Calculated properties

Crystal	Space group	System	Functional	Remark	Result	measured
wurtzite AlP	-	pressurized to 8 GPa	B3PW91	-	calculated E_gap 3.23 eV	AlP (zincblende, F-43m) at ambient pressure: band gap = 2.42 eV (300 K, indirect)
SiGe11	P3m1	-	PET-OMAD-S (machine-learned potential)	-	lowest Γ-point phonon frequency excluding acoustic modes (imaginary reported as negative) 39.59 cm-1	-
RuAl	Pm-3m	on the lattice of CoAl	SevenNet-0 (machine-learned potential)	-	bulk elastic modulus 430 GPa	-
cubic CdF2	-	ε = -4.5% along [110], all other strain components zero	vdW-DF-C09	-	E(ε) − E(0) 12.15 meV/atom; σ_uniaxial (tensile > 0) -6.977 GPa	-
MoSSe	P-3m1	-	GW (G₀W₀@PBE)	doubtful	calculated Eg^dir 2.188 eV	-
ordered SrZr0.5Ti0.5O3	Pmm2	-	HSE06 hybrid DFT	-	calculated Eg^dir 4.429 eV	-
Ba2ZrSnO6	Fm-3m	-	DFT (PBE)	-	heat of formation -2.80 eV per atom	-
Hf3Co3Ge2Si	P-62m	-	DFT (PBE)	-	electronic density of states near the Fermi level (within about 0.2 eV) 0.640 states/eV per atom; spin polarisation near the Fermi level 7.66 %; largest local magnetic moment (spin contribution) 0.270 μ_B	-
ordered Ge0.5Si2.5N4	I-4	-	DFT (PBEsol)	-	heat of formation -1.00 eV per atom	-
CuBiSbCl	R3m	at 1 GPa	RPBE	-	mean atomic volume 33.1 Å³/atom	-
LiCuZr4S8	F-43m	-	GFN1-xTB (tight binding)	-	mean atomic volume 20.3 Å³/atom	-
ordered Cd0.5Zn0.5Se0.5Te0.5	R3m	biaxial ε∥ = +2.4%, (10-10) plane	DFT (PBE)	-	E(ε) − E(0) 7.205 meV/atom; average in-plane normal stress (+ tensile, − compressive) 1.615 GPa	-